Be2Hg2ZnTe5 (space group I-4m2, #119); DFT-PBEsol; formation energy: -0.23 eV atom⁻¹